Q: What does RPBE//rev-vdW-DF2 give for the reaction Si3H8* → SiH3SiHSiH3* + H* on Ni/Si-terminated NiSi(010) (axes b < a < c) (remark: not checked against measurements; an adsorbate has partly split; the surface itself rearranges)?
A: The reaction energy with each species adsorbed separately is -0.86 eV.

Task: estimate the r²SCAN+rVV10//rev-vdW-DF2 result for the Mo(PF$_3$)* → Mo* + PF$_3$* step on silicon-terminated Mo$_5$Si$_3$(110) (remark: this method puts whole depositions too far uphill; a ligand is bound by another atom than usual).
Answer: reaction energy with each species adsorbed separately 0.36 eV

Task: estimate the r²SCAN+rVV10 result for the etch step *WOCl2 + *Cl → WOCl3(g) (the W is an adatom, and takes Cl from the terrace) on W(110) with 5.3 Cl per nm² on its terrace (1.13 nm² cell) (remark: not checked against measurements).
Answer: ΔE to the adsorbed final state, prior to desorption 0.10 eV

Q: What does HSE06-D3(BJ)//r²SCAN+rVV10 give for the reaction AlCl3(g) → AlCl2* + Cl* (dissociative adsorption; AlCl2 goes to the C atom and Cl to the Si atom) at two bonded surface atoms (bare Si and bare C) on 4H-SiC(11-20) (rest of the surface covered with H) (1.07 nm² cell) (remark: not checked against measurements)?
A: The product energy relative to the isolated reactants is -3.32 eV.

Q: What does rev-vdW-DF2//r²SCAN+rVV10 give for the etch step (*Ge)2(*GeI)GeI + F2(g) → (*Ge)2GeIF + *GeIF (F2 breaking the Ge-Ge dimer bond) on iodine-passivated Ge(100)-2×1 surface with one iodine atom on each dimer atom (1.28 nm² cell) (remark: not checked against measurements)?
A: The ΔE (separated reactants → product) is -5.03 eV and the reaction energy at the most favourable site found (product relative to separated reactants) is -5.11 eV.

Task: estimate the PBE0-D3(BJ) on r²SCAN+rVV10 geometries result for the reaction Sn-O + CH3OH → Sn-OCH3 + H-O of one molecule with one Sn-O bond in vitreous SnO$_2$ (at one 2.09 Å bond picked for a low product, with the attacked Sn bonded to 6 O, and the leaving O to 3 Sn at angles of 106° and 124° to the bond) (remark: the same calculation in r2SCAN+rVV10 missed its lab check on reaction energies; a learned potential made the glass; other bonds change too; the search is unsure in glasses with a metal).
Answer: reaction energy ΔE referenced to the isolated molecule and the bare glass, negative if favorable 0.20 eV

Q: What does PBE0-D3(BJ) on r²SCAN+rVV10 geometries give for the reaction Si-O + HCl → Si-Cl + H-O of one molecule with one Si-O bond in H-containing amorphous SiOCN (11 at.% H, simulated as Si$_{40}$O$_{40}$N$_{18}$C$_{10}$H$_{14}$) (mean over 3 typical bonds) (remark: the same calculation in r2SCAN+rVV10 missed its lab check on reaction energies; the glass is a bond-switching model; many such bonds gave no path; at some sites the attacked bond doesn't fully break)?
A: The reaction energy ΔE referenced to the isolated molecule and the bare glass, negative if favorable is 1.62 eV.

Q: What does RPBE//rev-vdW-DF2 give for the reaction Al(CH3CH(CH2)CH3)3Cl* + Ni(tmeda)Cl* → Ni(CH3CH(CH2)CH3)(tmeda)Cl* + Al(CH3CH(CH2)CH3)2Cl* on Al-terminated NiAl(100) (tmeda: tetramethylethylenediamine) (remark: this method puts whole depositions too far uphill)?
A: The reaction energy with each species adsorbed separately is 2.20 eV.

Q: What does rev-vdW-DF2 on r²SCAN+rVV10 geometries give for the reaction Ga-O + H2 → Ga-H + H-O of one molecule with one Ga-O bond in vitreous Ga$_2$O$_3$ (at one 1.79 Å bond picked for a low transition state, with the attacked Ga bonded to 4 O, and the leaving O to 2 Ga at an angle of 103° to the bond) (remark: the same calculation in r2SCAN+rVV10 missed its lab check on reaction energies; a learned potential made the glass; other bonds change too; the search is unsure in glasses with a metal; reducing the cations instead may be far more favourable; includes a lasting rearrangement of the glass)?
A: The reaction energy ΔE referenced to the isolated molecule and the bare glass, negative if favorable is -0.28 eV.

Task: estimate the optB88-vdW//rev-vdW-DF2 result for CHCHCHC* → CCHCHC* + H* on Pt(111) (remark: not checked against measurements).
Answer: reaction energy with each species adsorbed separately 0.06 eV

Q: What does r²SCAN+rVV10 give for the reaction Si-O + HCl → Si-Cl + H-O of one molecule with one Si-O bond in vitreous Si$_4$O$_5$N$_2$ (lowest found in a search over such bonds) (remark: this method missed its lab check on reaction energies; a learned potential made the glass)?
A: The reaction energy ΔE referenced to the isolated molecule and the bare glass, negative if favorable is -0.56 eV.

Task: estimate the r²SCAN+rVV10 result for the reaction CH2CH(CH3)2* → H* + CH2C(CH3)2(g) (β-hydride elimination; the group's β H atom goes to a surface Ge atom that is two bonds from its site) at the two atoms of one dimer (Ge-CH2CH(CH3)2 and Ge-H) on Si(001)-2×1 topped by a layer of Ge and otherwise clean (2.36 nm² cell) (remark: not checked against measurements; a state with two lone dangling bonds may have a lower, spin-polarized form).
Answer: reaction energy to the separated products 1.78 eV, E$_{adsorbed}$ products − E$_{reactants}$, before desorption 0.79 eV and volatile by-product desorption energy 0.99 eV